DFT results

Q: What does PBEsol give for AlGa3N2P2 (P3m1) (remark: doubtful: the cell and its end members may not have kept one structure)?
A: The ΔH_mix relative to Al₂NP (P3m1) and Ga₂NP (P3m1) is 31.29 meV atom⁻¹.

Task: estimate the PBEsol result for a (101)-oriented CuAl2-type diiron boride surface (4.8 Å slab).
Answer: work function Φ 4.44 eV
Measurements on Fe2B (I4/mcm) find a work function of 3.3 eV.

Task: estimate the PBE+D3(BJ) result for a sheet of Bi2Sb2STeSe4 (Pm) (1 layer) (remark: doubtful).
Answer: CBM depth below vacuum 4.96 eV

Task: estimate the PBE result for a (001) film of Mg₂ZnO₃ (approx. thickness: 9 Å, orientation: {110} (parent cubic basis), substitution: Cu for outermost Mg).
Answer: electronic density of states near the Fermi level (within about 0.2 eV) 0.749 states/eV per atom